Simulation summary

According to r²SCAN, Li substituting for Zn in ZnGeH₆ in R3̄ (1 of 4 replaced) has a lattice parameter along the a axis of 4.568 angstrom, a unit cell dimension c of 12.10 angstrom, an average bond length at the dopant site (6 nearest neighbors) of 1.957 angstrom and a lattice volume change on a per-atom basis of -9.555 %.
At the HSE12s level, the (001) surface of BaMgAg in Pnma (17.9 Å film) shows a work function of 2.26 eV.
According to r2SCAN+D3(BJ)-ATM, Ga₂Ge₂O₇(010) in P2₁/c (slab thickness = 4.9 Å) has an electron affinity of 5.24 eV.
At the v2-sregTM level, neutral O at an interstitial site in PtNi₂B in Cmcm (cell size N_atoms = 24) shows an electronic density of states near the Fermi level (within about 0.4 eV) of 0.657 states/eV per atom.
At the SevenNet-0 (machine-learned potential) level, La substituting for Sc in Sc₄Ir₇Ge₆ in Im3̄m (1 of 8 replaced) shows an energy of substitution of 0.28 eV.
According to r²SCAN, Mg₂AgInSe₄(010) in Cm (slab thickness = 8.5 Å) has an electron affinity of 4.11 eV.
At the LDA level, Ra₂PdO₃(100) in Immm (slab thickness = 7.9 Å) (remark: doubtful: it includes the strain energy of another functional's geometry) shows a surface energy per unit area of 0.96 J/m2.
At the GAM level, a thin film exposing the (112̄0) face of Rb₃HCl₂ (~9 Å slab cut parallel to {110} of the cubic parent structure, with Cs occupying the outermost Rb sites) shows an ionization energy of 3.65 eV.
According to PBEsol, a thin film exposing the (0001) face of RuIr₂Co₂ (approximately 10 Å thick, indexed in the ordered unit cell, with Rh on the outermost Ir sites) (remark: doubtful) has an electronic density of states near the Fermi level (within about 0.2 eV) of 1.473 states/eV per atom.
At the LDA level, InAl₄N₂P₃(112̄0) in R3m (slab thickness = 7.3 Å) shows an ionization energy of 5.51 eV.
At the optPBE-vdW level, MoCoNi₂Si₅ in Imm2 shows an electronic density of states near the Fermi level (within about 0.2 eV) of 0.539 states/eV per atom.
According to r²SCAN, InAl₄AsSb₄(112̄0) in R3m (slab thickness = 4.3 Å) has an ionization energy of 5.43 eV.
At the HSE06 level, a thin film exposing the (112̄0) face of TiAuAl (thickness ~11 Å, Ga replacing the outermost Al atoms) shows a calculated E_g of 0.00 eV.
According to vdW-DF2, ordered Cd₀.₇₅Hg₀.₂₅Se(010) in Pmn2₁ (slab thickness = 14.9 Å) has a calculated E_g of 0.57 eV.
At the HISS level, Li substituting for Zn (next to 4 S) in Mg2Zn2S3Se in R3m (1 in 8) (remark: doubtful: the run may have ended in a false, metastable or unconverged electronic or spin state) shows a calculated largest E_g near the Fermi energy of 3.729 eV, a net magnetic moment of the simulation cell (spin only) of 0.000 μ_B and a maximum site-projected spin moment of 0.085 μ_B.
According to r2SCAN+D3(BJ), Mg₃Pt₇(100) in C2/m (slab thickness = 13.9 Å) has a calculated E_g of 0.00 eV.
According to PBEsol, CaIrGaAl in C2/m has an incompressibility of 63 GPa.
According to SCAN, NbCr₆Sn₃Ge₃ in P3m1 has an electronic density of states near the Fermi level (within about 0.4 eV) of 0.930 states/eV per atom.
At the HSE06 level, ordered ZnTe₀.₂₅S₀.₇₅ in P4̄3m shows a calculated E_g of 2.32 eV.
According to LDA, TlInCdGeSe₄ in I222 has a ΔE_f of -0.33 eV atom⁻¹.
According to PBEsol+D3(BJ), a neutral O interstitial in BaCu in R-3m (28-atom cell, Ba-rich) (remark: doubtful: it includes the strain energy of another functional's geometry) has a defect formation energy of -4.53 eV.
At the PBEsol level, Mo substituting for Ta in TaFeSi in Pnma (1 in 8) shows an electronic density of states near the Fermi level (within about 0.4 eV) of 0.732 states/eV per atom.
According to r2SCAN+SOC, YAu(100) in Cmcm (slab thickness = 5.5 Å) has a surface energy per unit area of 1.24 J/m2.
At the r2SCAN+rVV10 level, Ti substituting for vanadium in VTaO₄ in I4̄m2 (1 of 5 replaced) shows an energy of substitution of -1.89 eV.